Compound, Symmetry, Method, E_f [eV per atom]
C4Si2TaW, "P3m1, trigonal", r²SCAN+SOC, 0.03
AuCu5Sn2, "Amm2, orthorhombic", r²SCAN, 0.03
SSe7SnZr3, "P3m1, trigonal", LDA, -1.15
Pb3GeO4, I4mm, r²SCAN, -1.21
AlBLi2Se4, "I-4, tetragonal", AM05, -0.82
F6Ga2KRb, "P1, triclinic", vdW-DF2, -2.79
Au3Ba, "R-3m, rhombohedral", PET-OMat-S (machine-learned potential), -0.56
Ta3MoW4, Cmmm, PET-MAD-S 1.6 (machine-learned potential), -0.07